DFT results

According to rev-vdW-DF2, rhombohedral GeBiSbTe₄ (R3m) has an average volume per atom of 32.2 Å³ per atom.